DFT results

Task: estimate the r²SCAN+rVV10//rev-vdW-DF2 result for the CH3C(C)CHC(C)CH3* fragmentation step giving CH3C(C)CH* + CH3CC* on an Ru(0001) slab (remark: not checked against measurements).
Answer: reaction energy E_rxn, non-interacting separate adsorbates 0.43 eV

Q: What does rev-vdW-DF2//r²SCAN+rVV10 give for the reaction BuPO3H2 → O2P(OH)Bu* + H* (by O-H scission; BuPO3H2 = butylphosphonic acid) on bare copper(111) (1.48 nm² supercell) (remark: not checked against measurements)?
A: The reaction energy to the adsorbed products relative to the separated reactants (annealed surface) is -1.18 eV.

Task: estimate the r²SCAN+rVV10//rev-vdW-DF2 result for the decomposition of adsorbed TaNI2 to adsorbed TaNI and adsorbed I on the nitrogen-terminated (10-11) face of ε-TaN (remark: this method puts whole depositions too far uphill).
Answer: reaction energy E_rxn, non-interacting separate adsorbates -0.11 eV

Q: What does HSE06-D3(BJ)//r²SCAN+rVV10 give for the reaction iPrOH → OiPr* + H* (by O-H scission, opening one of the surface's Si-O bonds; iPrOH = isopropanol) on a-SiO2 (4.1 OH/nm²) (1.45 nm² supercell) (remark: not checked against measurements; one patch of a glass that a learned potential made; the slab has a lower form)?
A: The ΔE, separated reactants → adsorbed products is -0.81 eV.

Task: estimate the HSE06-D3(BJ)//r²SCAN+rVV10 result for the etch step (*N)2SiF2 + H2O(g) → (*N)SiF2(OH) + *NH (H2O breaking the Si-N back bond; once the site has reacted with 1 HF; the site also has a dative bond to *NH) on a-Si3N4 surface model with 4.3 NH2 sites and 4.3 NH sites per nm² (at the Si that starts bonded to F at 1.64, F at 1.68, N at 1.86, N at 1.96 and N at 1.97 Å, whose 1.96 Å bond breaks, 1.16 nm² cell) (remark: not checked against measurements; its edge-sharing tetrahedra may be unusually reactive; one patch of a glass that a learned potential made; one site of one small amorphous model; other bonds change too; the surface is metastable, as it has a lower form).
Answer: energy change on forming the product from the separated reactants -1.51 eV

Q: What does PBE0-D3(BJ) on r²SCAN+rVV10 geometries give for the reaction Hf-O + NH3 → Hf-NH2 + H-O of one molecule with one Hf-O bond in amorphous phase of HfSiO4 (one representative bond, d(Hf–O) = 2.16 Å, forming ∠Hf–O–Hf = 90° and 147°, attacked Hf bound to 7 O, leaving O to 3 Hf) (remark: the same calculation in r2SCAN+rVV10 missed its lab check on reaction energies; a learned potential made the glass; other bonds change too; the search is unsure in glasses with a metal; the attacked bond doesn't fully break)?
A: The overall reaction energy from the free gas molecule and guest-free glass to the product (negative if downhill) is 0.43 eV.

Q: What does r²SCAN+rVV10//rev-vdW-DF2 give for HN(CH3)2* ⟶ N(CH3)2* + H* at the Ni-terminated (100) facet of δ-phase Ni2Si (lattice constants b < a < c) (remark: not checked against measurements)?
A: The reaction energy E_rxn, non-interacting separate adsorbates is 0.33 eV.

Q: What does optB88-vdW//rev-vdW-DF2 give for the dissociation of Si(CH3)2(OC(CH3)(CHC(CH3)(O)))* into acac* and Si(CH3)2* on the Ni(111) surface (acac: acetylacetonate) (remark: not checked against measurements)?
A: The reaction energy E_rxn, non-interacting separate adsorbates is 0.34 eV.

Q: What does rev-vdW-DF2 give for the reaction Al(N(CH3)2)2Cl* → Al(N(CH3)2)2* + Cl* on Al/Co-terminated CoAl(110) (remark: this method puts whole depositions too far uphill)?
A: The reaction energy E_rxn, non-interacting separate adsorbates is 0.03 eV.

Task: estimate the RPBE//rev-vdW-DF2 result for the reaction SiH3Cl* → SiH3* + Cl* on Si-terminated NbSi2(10-12) (remark: not checked against measurements).
Answer: reaction energy E_rxn, non-interacting separate adsorbates -0.53 eV

Q: What does HSE06-D3(BJ)//r²SCAN+rVV10 with a CCSD(T) cluster correction give for the etch step (*Si)GeHCl2 → *SiH + GeCl2(g) (GeCl2 leaving) on Si(111), with one H on each top Si atom (1.15 nm² cell) (remark: r2SCAN+rVV10 missed its lab check on desorption)?
A: The ΔE_rxn (to separated products) is 1.04 eV and the desorption energy of the gas-phase product is 0.43 eV.

Q: What does optB88-vdW//rev-vdW-DF2 give for the COOH* fragmentation step giving CO* + OH* on an Co(0001) slab (remark: not checked against measurements)?
A: The reaction energy E_rxn, non-interacting separate adsorbates is -1.07 eV.

Q: What does r²SCAN+rVV10//rev-vdW-DF2 give for the dehydrogenation of Hacac* to acac* and H* over Ir(211) (Hacac: acetylacetone (enol), acac: acetylacetonate) (remark: not checked against measurements)?
A: The reaction energy E_rxn, non-interacting separate adsorbates is -0.67 eV.

Task: estimate the RPBE//rev-vdW-DF2 result for the reaction SiFI2* → SiFI* + I* on Si-terminated NiSi2(111) (remark: not checked against measurements).
Answer: reaction energy E_rxn, non-interacting separate adsorbates -0.08 eV

Task: estimate the RPBE//rev-vdW-DF2 result for MoO2Br2(ads) → MoO2Br(ads) + Br(ads) on hexagonal MoSi2(10-11) (Si termination) (remark: this method puts whole depositions too far uphill; the surface itself rearranges).
Answer: reaction energy E_rxn, non-interacting separate adsorbates -0.49 eV

Task: estimate the optB88-vdW//rev-vdW-DF2 result for the reaction IrH(PF3)4* → IrH(PF3)3* + PF3* on Si-terminated IrSi(011) (axes b < a < c) (remark: this method puts whole depositions too far uphill).
Answer: reaction energy E_rxn, non-interacting separate adsorbates -1.62 eV

Q: What does r²SCAN+rVV10 give for the reaction AlMe2(OiPr) → AlMe(OiPr)* + Me* (AlMe2(OiPr) = isopropoxodimethylaluminium) at a full inhibitor layer of bis(dimethylamino)dimethylsilane (bound by SiMe2(NMe2)2 → SiC4H12N* + C2H6N*; 1.3 per nm²) on bare tungsten(110) (1.48 nm² supercell) (remark: not checked against measurements; other bonds change too; the inhibitors move aside, over an unknown barrier)?
A: The ΔE, separated reactants → adsorbed products is -1.29 eV.

Task: estimate the RPBE//rev-vdW-DF2 result for the surface reaction CHCHCHCHCH_ads → CHCHCH_ads + C2H2_ads at the Ni/Si-terminated (111) surface of NiSi (remark: not checked against measurements).
Answer: reaction energy E_rxn, non-interacting separate adsorbates -0.76 eV

Task: estimate the optB88-vdW//r²SCAN+rVV10 result for the reaction MoOF4 → MoOF3* + F* on a-TiO2 (4.1 OH/nm²) (1.46 nm² supercell) (remark: not checked against measurements; one patch of a glass that a learned potential made).
Answer: ΔE, separated reactants → adsorbed products -1.25 eV

Task: estimate the r²SCAN+rVV10//rev-vdW-DF2 result for SiH2CH2CHCH2(ads) → CH2CHCH2(ads) + SiH2(ads) on PtSi(011) with Si termination, axes b < a < c (remark: not checked against measurements).
Answer: reaction energy E_rxn, non-interacting separate adsorbates 0.05 eV

Task: estimate the RPBE//rev-vdW-DF2 result for the dissociation of adsorbed CH3Br into adsorbed CH3 and Br on Mo(321) (remark: not checked against measurements).
Answer: reaction energy E_rxn, non-interacting separate adsorbates -2.60 eV

Q: What does r²SCAN+rVV10 give for the reaction O-H* + O-ZnEt* → (O)2Zn* + C2H6 (later ligand exchange; following O-H* + ZnEt2 → O-ZnEt* + C2H6; the grafted Zn is bonded to two O of the surface) on amorphous InGaZnO4 with 6.9 OH per nm² (1.16 nm² cell) (remark: not checked against measurements; may be largely strain; one patch of a glass that a learned potential made)?
A: The ΔE_rxn (separated products) is 1.23 eV, the surface reaction energy excluding product desorption is 0.81 eV and the desorption energy of the gaseous product is 0.42 eV.

Task: estimate the r²SCAN+rVV10 result for the reaction SiH3* → SiH2* + H* (decomposition of an adsorbed fragment; the group's H moves to a surface Si atom that is three or more bonds from its site, and its Si atom bonds to a surface Ge atom that is two bonds from its site) at the two atoms of one dimer (Si-SiH3 and Si-H) on Si0.5Ge0.5(001)-(2×1) at the Si in-plane lattice parameter (ε = −2.0%), otherwise clean (2.36 nm² surface cell) (remark: not checked against measurements; one random arrangement of the alloy; the reference surface relaxed to a lower form).
Answer: reaction energy into the product at the optimal site identified -0.63 eV

Task: estimate the optB88-vdW//rev-vdW-DF2 result for SiClN(C(CH3)(NCH(CH3)2))(CH(CH3)2)* decomposition to SiCl* and iPr-amd* on CoSi2(110) with Co/Si termination (iPr-amd: N,N'-diisopropylacetamidinate) (remark: not checked against measurements).
Answer: reaction energy E_rxn, non-interacting separate adsorbates -0.51 eV